We ran r2SCAN shifted to the HSE06 gap on LiSrLaS3 (space group Pnma) and found that its refractive index at 589 nm (along a) is 2.43, its refractive index at 589 nm (along b) is 2.39 and its refractive index at 589 nm (along c) is 2.44. We ran r2SCAN on BaGa4IrRh2 (space group R-3m) and found that its states at Fermi level with spin-orbit coupling is 0.42 per eV per atom. When Co5Ni7 (space group Cmmm) is calculated with r2SCAN, the shear modulus is 105 GPa, the Young's modulus is 272 GPa, the Poisson ratio is 0.30, the density is 9.22 g/cm³, the hydrostatic bulk modulus is 223 GPa and the universal anisotropy index is 1.3. When Al3BaPt (space group I4mm) is calculated with r2SCAN, the mean Bader charge (Ba) is 1.19 e, the mean Bader charge (Pt) is -3.00 e and the mean Bader charge (Al) is 0.60 e. When NbTaZn (space group Cmme) is calculated with r2SCAN, the states at the Fermi level is 0.77 per eV per atom. When AlGa4LiTe8 (space group P-42m) is calculated with r2SCAN+rVV10, the quadrupole coupling size (Ga) is 15.7 MHz, the highest NQR line (Ga) is 8.58 MHz, the field gradient Vzz (Al) is 0.076 ×10²¹ V/m², the field gradient's asymmetry (Al) is 0.00, the quadrupole coupling size (Al) is 0.269 MHz and the highest NQR line (Al) is 0.081 MHz. When Sc2Pd2In (space group P4/mbm) is calculated with r2SCAN, the formation energy is -0.87 eV/atom. When As8O18Zr (space group C2/c) is calculated with r2SCAN shifted to the HSE06 gap, the refractive index at 589 nm (along b) is 1.88, the refractive index at 589 nm (at 30° from c) is 1.90 and the refractive index at 589 nm (at 38° from a) is 1.93. We ran r2SCAN on Ir6MnTi5 (space group Immm) and found that its mean Bader basin volume (Ti) is 8.7 Å³, its mean Bader basin volume (Mn) is 10.9 Å³ and its mean Bader basin volume (Ir) is 20.4 Å³. We ran r2SCAN on Ag5RbSe3 (space group P4/nbm) and found that its interband ε2 (0.5 eV) is 3.1, its interband ε2 (0.75 eV) is 2.6, its interband ε2 (1 eV) is 2.3, its interband ε2 (1.25 eV) is 2.3, its interband ε2 (1.5 eV) is 3.1 and its interband ε2 (2 eV) is 3.5. When C12H8O4N2 (space group P-1) is calculated with r2SCAN+rVV10, the mean electron effective mass is 1.10 m_e. When Ca3In11 (space group Immm) is calculated with r2SCAN, the reflectance (450 nm) is 72 %, the reflectance (550 nm) is 71 %, the reflectance (633 nm) is 68 % and the reflectance (650 nm) is 68 %. We ran r2SCAN on Cu2MgZr2 (space group P4/mbm) and found that its quadrupole coupling size (Zr) is 20.5 MHz, its highest NQR line (Zr) is 5.61 MHz, its field gradient Vzz (Cu) is -2.37 ×10²¹ V/m², its field gradient's asymmetry (Cu) is 0.87, its quadrupole coupling size (Cu) is 12.6 MHz and its highest NQR line (Cu) is 7.06 MHz. We ran r2SCAN+rVV10 on Rb2KPbCl6 (space group P21/c) and found that its volume is 32.3 Å³/atom. We ran r2SCAN+rVV10 shifted to the HSE06 gap on ClCs3FH (space group P21/m) and found that its refractive index at long wavelengths is 1.62, its electronic permittivity is 2.63, its refractive index at 589 nm is 1.65, its birefringence at long wavelengths is 0.004, its birefringence at 589 nm is 0.006 and its Abbe number is 30. When AgLa6Pd (space group I4/mmm) is calculated with r2SCAN, the interband ε2 (3 eV) is 8.9 and the interband ε2 (5 eV) is 4.9. When Br2Cl4Cs2Pt (space group I4/mmm) is calculated with HSE06, the calculated least direct gap is 2.74 eV, the calculated band gap with spin-orbit coupling is 2.53 eV and the calculated least direct gap with spin-orbit coupling is 2.54 eV. We ran r2SCAN+rVV10 on CaSe2Y (space group R-3m) and found that its elastic constant (C11) is 125 GPa, its elastic constant (C12) is 33.3 GPa, its elastic constant (C13) is 48.9 GPa, its elastic constant (C33) is 109 GPa, its elastic constant (C44) is 60.2 GPa and its elastic constant (C14) is 22.3 GPa. When Y5NiZn4 (space group P4/mmm) is calculated with r2SCAN, the elastic constant (C11) is 110 GPa, the elastic constant (C12) is 48.4 GPa, the elastic constant (C13) is 50.8 GPa, the elastic constant (C33) is 103 GPa, the elastic constant (C44) is 39.7 GPa and the elastic constant (C66) is 44.5 GPa. We ran r2SCAN on GeO6TeYb (space group P312) and found that its sizes of spin moments (with spin-orbit coupling, Yb) is 0.20 μB. When Cu3SSe3Sn (space group Cm) is calculated with r2SCAN, the elastic constant (C46) is 0.0 GPa. We ran r2SCAN+rVV10 on La2STe2 (space group Cmc21) and found that its calculated band gap is 1.52 eV. We ran r2SCAN+SOC on C9H16N3O2P (space group P21) and found that its valence spin splitting is 0.00 meV and its conduction spin splitting is 0.00 meV. When Au13Si2 (space group P-1) is calculated with r2SCAN, the mean Bader charge (Au) is -0.17 e and the mean Bader charge (Si) is 1.13 e.